When a N$_\text{O}$ center in ZnO (zinc monoxide) (C3v-symmetric defect, net charge -1) is calculated with RPBE at r2SCAN's lattice, the mean distance from N to 4 Zn neighbours (for the defect's N) is 1.907 Å.